tetragonal Co4ZnIn3 (P4/mmm) | r2SCAN meta-GGA | K_0 160 GPa
orthorhombic ZrTi2S (Cmcm) | DFT (PBEsol) | K_0 151 GPa
MgZr3N (Pm-3m) | vdW-DF-cx | K_0 134 GPa
FrK2Au3Sb2 (R-3m) | PET-MAD-S 1.6 (machine-learned potential) | K_0 24 GPa